First-principles data

We ran LDA on Co substituting for Cu (next to 4 Cu, 2 Ge and 6 Zn) in Cu6Zn5Ge (space group P2/m) (1 in 12) (remark: doubtful: the cells may differ in a second way, such as a distortion that only some of them made, so their differences needn't come from the stated change) and found that its electronic DOS in a window of about ±0.4 eV centered on the Fermi energy is 0.282 states/eV per atom.
When As substituting for Si in PdLaSi (space group P6₃/mmc) (site fraction 1/8) is calculated with optPBE-vdW, the electronic DOS in a window of about ±0.4 eV centered on the Fermi energy is 0.757 states/eV per atom.
We ran LDA on Rh2Pd (space group P-3m1) and found that its electronic DOS in a window of about ±0.4 eV centered on the Fermi energy is 1.603 states/eV per atom.
We ran BEEF-vdW on N substituting for O in ZrHf₃O (space group Pm3̄m) (25% N doping) and found that its electronic DOS in a window of about ±0.4 eV centered on the Fermi energy is 0.767 states/eV per atom.
We ran r2SCAN on double perovskite WFeLaNaO₆ and found that its electronic DOS in a window of about ±0.4 eV centered on the Fermi energy is 0.143 states/eV per atom, its spin polarization P close to the Fermi level is -99.88 % and its maximum spin magnetic moment on a single atom is 3.601 μ_B.
When Mg2ZrPt3 (space group P-3m1) is calculated with OFR2, the electronic DOS in a window of about ±0.4 eV centered on the Fermi energy is 0.484 states/eV per atom.
We ran HSE06 on InAu₈ (space group I4/mmm) and found that its electronic DOS in a window of about ±0.4 eV centered on the Fermi energy is 0.263 states/eV per atom.
We ran HISS on a neutral Pt monovacancy in Pt₂RhY (space group P4/mmm) (32-atom simulation cell) and found that its electronic DOS in a window of about ±0.4 eV centered on the Fermi energy is 0.613 states/eV per atom.
We ran HSE06 on a neutral Sr vacancy (8-fold site) in Sr2NiGe2 (space group C2/m) (30-atom cell) and found that its electronic DOS in a window of about ±0.4 eV centered on the Fermi energy is 0.493 states/eV per atom.
We ran PBEsol on Ni₂Pt₂Co₃Fe₃ (space group Pm) and found that its electronic DOS in a window of about ±0.4 eV centered on the Fermi energy is 0.950 states/eV per atom, its spin polarization P close to the Fermi level is -46.76 % and its maximum spin magnetic moment on a single atom is 2.815 μ_B.
We ran PBEsol on vanadium substituting for Ti in ordered Hf₀.₇₅Ti₀.₂₅As (space group P3m1) (site fraction 1/4) and found that its electronic DOS in a window of about ±0.4 eV centered on the Fermi energy is 0.391 states/eV per atom, its spin polarization P close to the Fermi level is 7.02 %, its net spin magnetization integrated over the cell is 0.764 μ_B and its maximum spin magnetic moment on a single atom is 1.015 μ_B.
When Mo₅W₂Nb₅ (space group C2/m) is calculated with HSE06, the electronic DOS in a window of about ±0.4 eV centered on the Fermi energy is 0.494 states/eV per atom.
When neutral Bi on the Ge site in Y₆Ge₂BiTe₃ (space group C2/m) (36-atom simulation cell) is calculated with optB88-vdW, the electronic DOS in a window of about ±0.4 eV centered on the Fermi energy is 0.277 states/eV per atom.
We ran r2SCAN on Br substituting for As (6-fold site) in WAs2 (space group C2/m) (4.17% Br) and found that its electronic DOS in a window of about ±0.4 eV centered on the Fermi energy is 0.430 states/eV per atom.
When YCr2O6 (space group P-31m) is calculated with r2SCAN, the electronic DOS in a window of about ±0.4 eV centered on the Fermi energy is 0.417 states/eV per atom, the spin polarization P close to the Fermi level is 100 % and the maximum spin magnetic moment on a single atom is 1.580 μ_B.
When Bi substituting for Sn in SnTi₂ (space group P6₃/mmc) (site fraction 1/12) is calculated with HSE06 (remark: doubtful: the average over energy may be far from the value at the Fermi level itself, and can even change the other way), the electronic DOS in a window of about ±0.4 eV centered on the Fermi energy is 0.574 states/eV per atom.
We ran PBEsol on Ir substituting for Rh in RhCaN (space group P4₂/mmc) (site fraction 1/8) and found that its electronic DOS in a window of about ±0.4 eV centered on the Fermi energy is 0.412 states/eV per atom.
We ran TM on Zn₂RhTa (space group Cmm2) and found that its electronic DOS in a window of about ±0.4 eV centered on the Fermi energy is 0.454 states/eV per atom.
We ran rVV10 on a neutral S vacancy (site 1 of 3) in Pt4S3Te5 (space group P3m1) (36-atom cell) and found that its electronic DOS in a window of about ±0.4 eV centered on the Fermi energy is 0.421 states/eV per atom.
When Ga substituting for Ge in Cd₂SrGe₂ (space group I4/mmm) (site fraction 1/10) is calculated with r2SCAN, the electronic DOS in a window of about ±0.4 eV centered on the Fermi energy is 0.286 states/eV per atom.
When a neutral Ta monovacancy in Ru₃Ta₂ (space group I4/mmm) (25-atom simulation cell) is calculated with OFR2 (remark: doubtful: the average over energy may be far from the value at the Fermi level itself, and can even change the other way), the electronic DOS in a window of about ±0.4 eV centered on the Fermi energy is 0.701 states/eV per atom.
When a neutral Ar interstitial in Nb4AlGeC2 (space group P-6m2) (32-atom cell) is calculated with BEEF-vdW, the electronic DOS in a window of about ±0.4 eV centered on the Fermi energy is 0.451 states/eV per atom.
When Ni₁₂Ca₂P₇ (space group P6̄) is calculated with HSE06, the electronic DOS in a window of about ±0.4 eV centered on the Fermi energy is 0.389 states/eV per atom.
When N substituting for C in Pt₂LaB₂C (space group I4/mmm) (site fraction 1/5) is calculated with HSE06, the electronic DOS in a window of about ±0.4 eV centered on the Fermi energy is 0.269 states/eV per atom.